Q: What does PBEsol on r2SCAN+rVV10 geometries give for a short-circuited TiN(111)/AlN(0001)/TiN(111) capacitor with a wurtzite film and Ti-terminated electrodes (8 cation planes thick, rock-salt TiN strained to fit the film, abrupt single-domain model, with 1/3 N removed for each outermost cation at its top interface, polarized away from the top interface) (remark: not checked against measurements)?
A: The out-of-plane electric field in the film (negative if it opposes the polarization) is 6.9 MV/cm.

Q: What does RPBE on r2SCAN+rVV10 geometries give for a short-circuited CoSi₂(111)/Zn₀.₆₇Mg₀.₃₃O(0001)/CoSi₂(111) capacitor with a wurtzite film and Si-terminated electrodes (8 cation planes thick, ordered alloy with zigzag chains of the rarer cation, fluorite-type CoSi2 strained to fit the film, single domain) (remark: not checked against measurements; an electrode reconstructed; an interface reacted; a band edge is near the Fermi level in r2SCAN+rVV10, so carriers may spill into the film)?
A: The out-of-plane electric field in the film (negative if it opposes the polarization) is 2.0 MV/cm.

Q: What does TASK on r2SCAN+rVV10 geometries give for a polar tetragonal (P4mm) PbZr₀.₅Ti₀.₅O₃(001) slab between the (001) faces of two short-circuited aluminum electrodes (16 cation planes thick, ending in (Zr,Ti)O2 below and PbO above, ordered alloy, fcc Al strained to fit the film, abrupt single-domain model, polarized away from the top interface) (remark: not checked against measurements)?
A: The out-of-plane electric field in the film (negative if it opposes the polarization) is -2.1 MV/cm.

Task: estimate the r2SCAN+rVV10 result for a shorted capacitor of wurtzite Al0.67Sc0.33N (0001) on Mo(110) and under Ru(0001) (8 cation planes thick, ordered alloy with zigzag chains of the rarer cation, bcc Mo and hcp Ru strained to fit the film, abrupt single-domain model, polarized toward the top interface) (remark: not checked against measurements).
Answer: out-of-plane electric field in the film (negative if it opposes the polarization) 3.0 MV/cm

Task: estimate the LDA on r2SCAN+rVV10 geometries result for a zero-bias MIM junction of FE Hf₀.₅Zr₀.₅O₂(001) (Pca2_1) with Mo(110) on both sides (8 cation planes thick, ordered alloy, bcc Mo strained to fit the film, abrupt single-domain model, polarization counted from cubic fluorite, with Al in place of all the outermost cations and 1/2 O removed for each outermost cation at its top interface, polarized toward the top interface) (remark: not checked against measurements).
Answer: out-of-plane electric field in the film (negative if it opposes the polarization) -2.6 MV/cm